Computed values

Formula & Case & Theory & Remark & Result \\
\hline
interstitially incorporated C close to where the SiO$_2$ film meets the 4H-SiC(1$\bar{1}$00) substrate & defect bonded to 1 O and 1 Si at q = +2 and to 1 O and 2 Si at q = -2, located in amorphous SiO$_2$ 5.7 Å from interface 1 & TASK & one site in one model; includes a wider rearrangement of the stack; the defect moves or rebonds away from this site; the same calculation in HSE06 missed its lab check & effective correlation energy U_eff at charge state -1 1.01 eV \\
an interstitial O2 molecule in amorphous InGaZnO4 of low density (4.75 g/cm³) & at a site beside a void where it rests at charge 0 as a triplet O2 molecule, with O bonded to no metal, and O bonded to Zn at 2.49 Å & r2SCAN meta-GGA & a learned potential made the glass; not checked against measurements, and a related check on crystals missed; one site in one model & effective correlation energy U 0.62 eV \\